Computed values

| formula | symmetry | case | experimental value | theory | calculated band gap [eV] |
|---|---|---|---|---|---|
| PbHg2MgTe4 | I-4 | fixed CdHg2MgTe4 cell | - | hybrid DFT (HSE06) | 1.3 |
| Mg5S4Te | I-4m2 | ε_biax = +2% in the (001) plane, all other strains zero | - | hybrid DFT (HSE06) | 2.5 |
| MgZnS2 | Pmn21 | - | - | RS-DDH | 4.3 |
| beryllium oxide | F-43m | - | BeO (P63mc): band gap = 10.5 eV | hybrid DFT (HSE06) | 8.7 |
| KGaGe | P63/mmc | - | - | hybrid DFT (HSE06) | 0.7 |
| Ca6Se3O2 | C2/m | +1% (001) biaxial strain | - | r2SCANh | 0.8 |
| Bi3AsSe3Te3 | R3m | - | - | HSE06+D3(BJ) | 0.8 |
| BeZn3S2TeSe | Amm2 | - | - | RS-DDH | 2.6 |
| Be2Hg2STe3 | Pmm2 | -2% (001) biaxial strain | - | r2SCAN0 | 1.8 |
| SrZnC2O6 | R-3 | - | - | DD-RSH-CAM | 8.8 |
| KNaPb2Br6 | R3 | +0.8% uniaxial strain along [1-100] | - | optB88-vdW | 2.8 |
| WMoC2 | P-6 | - | WMoC2 (hexagonal, P-6m2): band gap = 0 eV (a metal, no gap) | hybrid DFT (HSE06) | 0.0 |